Simulation summary

α-cristobalite SiO2(101) with 4.9 Q³ silanols/nm², C atom (in C7H11Ru; bonded to H, 2 C and Ru) of the adsorbed product of the step O-H* + Ru(EtCp)(dmpd) → O-Ru(dmpd)* + EtCpH (dmpd = 2,4-dimethylpentadienyl), coverage 0.61 per nm²
functional: HSE06 ΔSCF on r2SCAN+rVV10 geometries
remark: not checked against measurements; the product may have lower forms
core-level C 1s binding-energy shift (relative to C bonded to H, 2 C and Ru in gaseous Ru(EtCp)(dmpd), 1.42, 1.43 and 2.20 Å from its heavy neighbours): 0.88 eV